CaTi6VN8 (space group Fm-3m) by DFT (r2SCAN) → crystallographic density Dx 5.19 g/cm³, decomposition energy ΔEd (compound minus competing phases) 76 meV atom⁻¹, E_coh per atom 6.30 eV atom⁻¹, electronic density of states at the Fermi level N(EF) 0.36 per eV per atom
ZnCaAsF (space group R-3m, #166) by DFT (r2SCAN) → crystallographic density Dx 4.55 g/cm³, decomposition energy ΔEd (compound minus competing phases) 49 meV atom⁻¹, E_coh per atom 3.86 eV atom⁻¹
Zn4Pt4La3Ba2K3C12 (space group P3m1, #156) by r2SCAN+rVV10 → crystallographic density Dx 5.78 g/cm³, decomposition energy ΔEd (compound minus competing phases) 25 meV atom⁻¹, E_coh per atom 5.55 eV atom⁻¹, electronic density of states at the Fermi level N(EF) 0.40 per eV per atom
Ac2O2Te (space group P-3m1) by DFT (r2SCAN) → crystallographic density Dx 8.12 g/cm³, decomposition energy ΔEd (compound minus competing phases) 119 meV atom⁻¹, E_coh per atom 6.16 eV atom⁻¹
MoVLiO6 (space group C2/m, #12) by r2SCAN+rVV10 → crystallographic density Dx 3.86 g/cm³, decomposition energy ΔEd (compound minus competing phases) 52 meV atom⁻¹, E_coh per atom 5.60 eV atom⁻¹
NaTb2Mg2Nb3B12 (space group P-6m2) by r2SCAN+rVV10 → crystallographic density Dx 5.75 g/cm³, decomposition energy ΔEd (compound minus competing phases) 45 meV atom⁻¹, electronic density of states at the Fermi level N(EF) 0.16 per eV per atom
V2Ga2C (space group P63/mmc) by DFT (r2SCAN) → crystallographic density Dx 6.44 g/cm³, decomposition energy ΔEd (compound minus competing phases) -1 meV atom⁻¹, E_coh per atom 5.00 eV atom⁻¹, electronic density of states at the Fermi level N(EF) 0.51 per eV per atom
Ti4TaC5 (space group I4/m) by DFT (r2SCAN) → crystallographic density Dx 6.94 g/cm³, decomposition energy ΔEd (compound minus competing phases) -1 meV atom⁻¹, E_coh per atom 7.45 eV atom⁻¹, electronic density of states at the Fermi level N(EF) 0.20 per eV per atom